We ran transition-state theory on ωB97M-V//r2SCAN+rVV10 on the reaction O-H* + SiH3(NSi2H6) → O-SiH3* + disilazane (first ligand exchange) on non-crystalline SiO2 with 4.1 surface OH per nm² (1.45 nm² slab cell) (remark: r2SCAN+rVV10 missed its lab check on barriers; one patch of a glass that a learned potential made) and found that its log10 of the surface reaction rate constant in s⁻¹, starting from the adsorbed state, at 300 °C is 6.0 and its log10 of the surface reaction rate constant in s⁻¹, starting from the adsorbed state, at 400 °C is 6.7. When the reaction SiH4(g) → SiH3* + H* (dissociative adsorption) at the two atoms of one dimer (bare Si and bare Si) on otherwise Br-covered Si(001)-2×1 (2.36 nm² cell) is calculated with transition-state theory on HSE06-D3(BJ)//r2SCAN+rVV10 with a CCSD(T) cluster correction (remark: r2SCAN+rVV10 missed its lab check on barriers), the log10 of the surface reaction rate constant in s⁻¹, starting from the adsorbed state, at 800 °C is 10.8 and the log10 of the surface reaction rate constant in s⁻¹, starting from the adsorbed state, at 1000 °C is 11.0. When the reaction SiH3CH3(g) → SiH2CH3* + H* (dissociative adsorption; SiH2CH3 goes to the Ge atom and H to the Si atom) at neighbouring atoms of two dimers in one row (bare Si and bare Ge) on clean Si(001)-2×1 (2.36 nm² cell) is calculated with transition-state theory on HSE06-D3(BJ)//r2SCAN+rVV10 (remark: r2SCAN+rVV10 missed its lab check on barriers; a state with two lone dangling bonds may have a lower, spin-polarized form), the log10 of the surface reaction rate constant in s⁻¹, starting from the adsorbed state, at 800 °C is 9.4 and the log10 of the surface reaction rate constant in s⁻¹, starting from the adsorbed state, at 1000 °C is 9.8.